[RPBE on rescaled r²SCAN geometries] Al3Sc (Pm-3m), free-standing 1.18 nm thick (111) film, 5 atomic layers, with 3.5 N atoms/nm² adsorbed in an ordered layer on the top face, 300 K, current along [10-1] (remark: not checked against measurements): ballistic conductance per width (Fermi level shifted by -0.2 eV) = 5.40 G₀/nm, ballistic conductance per width (Fermi level shifted by -0.1 eV) = 5.43 G₀/nm, ballistic conductance per width (Fermi level shifted by +0.1 eV) = 4.49 G₀/nm, ballistic conductance per width (Fermi level shifted by +0.2 eV) = 5.07 G₀/nm